Simulation summary

formula	symmetry	system	expt.	theory	remark	result
strontium oxide	P6_3/mmc	initial space group P63/mmc	SrO (Fm-3m): formation enthalpy = -141.1 kcal/mol, or -3.059 eV/atom (298 K)	GGA-PBEsol	-	formation energy -2.74 eV per atom
Sr2AuZn intermetallic	R3m	-	-	HSE	without LO-TO splitting	highest zone-center phonon 155 cm⁻¹
CuAl3 intermetallic	Pm-3n	-	-	WC	-	density of states within about 0.2 eV of the Fermi level 0.395 states/eV per atom
Li2AcAlTe3S	Cm	-	-	GGA-PBEsol	-	electron effective mass 0.49 electron masses
Sc2HfCu	P4/mmm	+0.5% uniaxial strain along [001]	-	MACE-MPA-0 (machine-learned potential)	-	lowest optical phonon at the zone centre (negative if imaginary) 95.52 cm⁻¹
Be2SSe	I-42d	under 12 GPa pressure	-	PBEsol+D3(BJ)-ATM	-	mean electronic relative permittivity 5.973; long-wavelength refractive index (mean over directions) 2.444; birefringence (extraordinary less ordinary index) 0.001
ZnGe2O5	C2/c	-	-	HSE	-	lowest optical phonon at the zone centre (negative if imaginary) 56.17 cm⁻¹
V4CoZn intermetallic	P4/mmm	-	-	GGA-PBEsol	-	formation energy -0.04 eV per atom
NbAsS	Immm	uniaxial strain ε = -3% along [001]	-	SevenNet-0 (machine-learned potential)	-	energy relative to the unstrained cell 4.602 meV/atom; uniaxial stress, positive in tension -2.864 GPa
BaCaZnBiAs	Cmc21	-	-	MACE-MPA-0+D3(BJ) (machine-learned potential)	-	volume 29.1 Å³ per atom
HfZrZn intermetallic	P6_3/mmc	-	-	HSE	-	volume 20.0 Å³ per atom
AuCu2In intermetallic	P4/mmm	-	-	GGA-PBEsol	-	formation energy -0.06 eV per atom